{"compound": "monoclinic VW2N3", "space_group": "Cm, no. 8", "method": "PBEsol", "bulk elastic modulus [GPa]": 392}
{"compound": "orthorhombic SrPb2F6", "space_group": "Immm, no. 71", "method": "SevenNet-0 (machine-learned potential)", "bulk elastic modulus [GPa]": 61}
{"compound": "tetragonal InGa6P7", "space_group": "I-4m2, no. 119", "method": "PBEsol", "bulk elastic modulus [GPa]": 82}
{"compound": "rhombohedral AgZn2Ga", "space_group": "R3m, no. 160", "method": "PBEsol", "bulk elastic modulus [GPa]": 89}